Computed values

With r2SCAN, we obtain for a substitutional Se impurity at the O site (Se(O)) (site 1 of 3) in a sheet of AsO2 (1 out of 16) (remark: doubtful) an ionization potential of 7.77 eV. Calculations on a sheet of AuInTe2 [#49] (1L) with r²SCAN+D3(BJ) yield an ionization potential of 5.76 eV. Calculations on a neutral missing Sn atom (v(Sn)) (6-fold site) in a sheet of Sn2S3 (30 atoms per supercell) with TASK (remark: doubtful) yield an ionization potential of 6.12 eV. Calculations on the (11-20) surface plane of Ca2H3Br [#164] (d_slab = 11.6 Å) with PBEsol yield an ionization potential of 3.27 eV. Calculations on the (11-20) surface plane of RbLiSnCl6 [#149] (d_slab = 9.7 Å) with HSE06 yield an ionization potential of 7.51 eV. When ZnO (P63mc) is measured, the ionisation energy is 7.47 eV (valence band maximum relative to vacuum). With r²SCAN+D3(BJ), we obtain for the (001) surface plane of ZnO [#62] (d_slab = 5.2 Å) an ionization potential of 5.45 eV. Calculations on the (100) surface plane of NaBGeO4 [#82] (d_slab = 7.2 Å) with HSEsol+SOC yield an ionization potential of 6.13 eV. Calculations on a sheet of Sb2Te5 [#12] (3-layer slab) with HISS+SOC yield an ionization potential of 5.16 eV. Calculations on the (010) surface plane of Cu2ZnSiS3Se [#8] (d_slab = 7.4 Å) with PBEsol yield an ionization potential of 5.63 eV. In the lab, PbTiO3 (P4mm) shows an ionisation energy of 6.9 eV (valence band maximum relative to vacuum). Calculations on the (010) surface of PbTiO3 [C2/m] (3.8 Å film) with HSE06 yield an ionization potential of 6.29 eV. Calculations on the (100) surface plane of BaMgY2O5 [#71] (d_slab = 3.8 Å) with HSE12 yield an ionization potential of 5.34 eV. Calculations on the (100) surface of Pb3Sn2S4Se [I4mm] (8.3 Å film) with optB88-vdW (remark: doubtful: the cells may differ in a second way, such as a distortion that only some of them made, so their differences needn't come from the stated change) yield an ionization potential of 4.47 eV. Calculations on a sheet of ZrF4 [#68] (3-layer slab) with AM05 yield an ionization potential of 9.74 eV. Calculations on the (010) surface plane of M-TbTaO4 (d_slab = 5.5 Å) with HSE12 yield an ionization potential of 8.42 eV. Calculations on the (010) surface plane of ordered Cs0.5K0.5C [#62] (d_slab = 8.8 Å) with SG4 yield an ionization potential of 3.15 eV. With HSE06+D3, we obtain for a sheet of HfZrTiS6 [Cm] (2 layers) an ionization potential of 6.77 eV.